At the HSE12 level, Hf2ZrSe4Te2 [P3m1] (remark: doubtful) shows a calculated E_g (direct) of 1.105 eV.
At the PBEsol level, Ba2Mg2P2O [I4/mmm] shows a m_e* of 0.15 mₑ.